Ta-doped Σ3 (112)[1-10] symmetric tilt grain boundary of fcc Ir (most compressed Ir substitutional site, solute coverage 1/0.72 nm⁻²) was studied in r2SCAN (remark: this method missed its lab check), where its solute segregation energy, referenced to a substitutional site in bulk Ir (negative values favour segregation) equals 0.18 eV.